DFT-r2SCAN run on IrAl (Pm-3m), free-standing 1.91 nm thick (110) film, 9 atomic layers (remark: not checked against measurements) finished: energy ΔE above the bulk crystalline phase (T = 0 K) = 0.173 eV per atom, energy relative to bulk, normalised to the nominal surface area (T = 0 K) = 1.97 J/m2